Simulation summary

In₂S₃ (indium sulfide) (Imm2) | GGA-PBEsol | minimum optical phonon frequency ω_min at the Γ point (imaginary modes negative) 38.08 cm^-1